Task: estimate the DFT (r2SCAN) result for an O atom (bonded to 1 In, 1 Ga and 1 Zn; 3.76 Å from the defect) at an O vacancy (charge +2; the missing O was bonded to 1 In and 2 Zn; nearest metals Zn at 2.6 Å, Zn at 2.7 Å, In at 3.1 Å, Zn at 3.5 Å and Ga at 3.6 Å) in amorphous InGaZnO4 (cooled at 270 K/ps) (remark: such values missed their lab check; a learned potential made the glass; includes a lasting rearrangement of the glass).
Answer: ¹⁷O NMR quadrupolar coupling parameter C_Q 3.82 MHz and EFG asymmetry parameter η 0.61